Calculated properties

HSE06 gives CsB2NbO6 (R-3m) a calculated band gap of 3.76 eV.
r2SCAN predicts that monoclinic Ni<sub>2</sub>Cu<sub>3</sub>Al<sub>2</sub> (No. 12) has a mean distance from Ni to its 13 nearest neighbours of 2.611 Å.
Experimentally, MnO (rock-salt, Fm-3m) has an ordered moment of 4.7 μB (for Mn). r2SCAN gives tetragonal manganese(II) oxide (MnO) (No. 131) (remark: not the ground state) a density of states within about 0.2 eV of the Fermi level of 0.454 states/eV per atom, a mean Fermi velocity of 3.473 10⁵ m/s, a spin polarisation near the Fermi level of 31.95 % and a largest spin moment on one atom of 3.727 μB.
PET-OMat-S (machine-learned potential) predicts that monoclinic SnSi<sub>3</sub> (No. 8) has a volume of 23.8 Å³ per atom.
MACE-MPA-0 (machine-learned potential) gives tetragonal In<sub>4</sub>SnSb (No. 99) a volume of 28.8 Å³ per atom.
HSE06 gives Ba2Nb2O7 (C2/m) (at 12 GPa) a volume of 14.3 Å³ per atom.
PET-MAD-S 1.6 (machine-learned potential) predicts that orthorhombic Hg<sub>2</sub>Mg<sub>3</sub>S<sub>2</sub>Te<sub>3</sub> (No. 44) has a volume of 29.8 Å³ per atom.
r2SCAN predicts that stannite copper zinc germanium sulfide (No. 121) (uniaxial strain ε = +0.8% along [001]) (remark: without LO-TO splitting) has a highest zone-center phonon of 372 cm⁻¹.
rVV10 predicts that Bi4P2Se3 (P-3m1) has a shear modulus (Hill average) of 28.73 GPa, a Young's modulus (Hill average) of 71.04 GPa, an elastic constant C11 of 99.66 GPa, an elastic constant C12 of 25.28 GPa, an elastic constant C13 of 27.63 GPa and an elastic constant C33 of 56.76 GPa.
r2SCAN predicts that trigonal CaYNi<sub>2</sub>As<sub>2</sub> (No. 164) has a volume of 18.7 Å³ per atom.
r2SCAN gives monoclinic silver metaphosphate (AgPO<sub>3</sub>) (No. 12) a density of 5.673 g/cm³, a mean distance to the nearest neighbour of 1.822 Å, a lattice constant a of 4.651 Å, a lattice constant b of 7.881 Å, a lattice constant c of 6.405 Å and a β of the conventional cell of 111.3 °.
r2SCAN predicts that tetragonal Sr<sub>3</sub>LaFe<sub>4</sub>C<sub>4</sub> (No. 107) has a formation energy of 0.02 eV per atom.
r2SCAN gives monoclinic Ag<sub>2</sub>CdSnS<sub>4</sub> (No. 6) a lowest optical phonon at the zone centre (negative if imaginary) of 22.89 cm⁻¹.
r2SCAN gives orthorhombic HfTiCoNi (No. 38) a formation energy of -0.33 eV per atom.
SevenNet-l3i5 (machine-learned potential) gives NbPdGa (I4mm) a bulk modulus of 141 GPa.
SevenNet-l3i5 (machine-learned potential) gives trigonal CoBi<sub>2</sub>O<sub>6</sub> (No. 162) a volume of 13.4 Å³ per atom.
PBE0 predicts that trigonal LaInCN<sub>2</sub>O<sub>2</sub> (No. 156) (keeping the LaYCN<sub>2</sub>O<sub>2</sub> lattice) has a calculated band gap of 3.93 eV.
MACE-MPA-0 (machine-learned potential) predicts that hexagonal HfTaAsP (No. 187) has a formation energy of -0.86 eV per atom.
r2SCAN predicts that tetragonal ZrNi<sub>2</sub>Si<sub>2</sub> (No. 139) has a resistivity times mean free path, ρλ (along c) of 7.012 10⁻¹⁶ Ω m².
PBEsol gives tetragonal Sr<sub>2</sub>ZrTiN<sub>4</sub> (No. 99) a formation energy of -1.46 eV per atom.
r2SCAN gives trigonal SrSbAsO<sub>6</sub> (No. 149) a lowest optical phonon at the zone centre (negative if imaginary) of 127.7 cm⁻¹, a mean electronic relative permittivity of 3.265, a long-wavelength refractive index (mean over directions) of 1.807 and a birefringence (extraordinary less ordinary index) of -0.168.
PET-OMAD-S (machine-learned potential) predicts that Ba2PdCuSb2 (P-6m2) has a volume of 28.7 Å³ per atom.
r2SCAN predicts that H4PbNCl3 (R3) (+2.25% shear strain between [1-100] and [0001]) has a mean distance to the nearest neighbour of 1.638 Å, a shortest distance from Cl to its first shell of neighbours of 2.253 Å and a longest distance from Cl to its first shell of neighbours of 2.265 Å.
r2SCAN predicts that trigonal SrCd<sub>2</sub>F<sub>6</sub> (No. 162) has a volume of 16.6 Å³ per atom.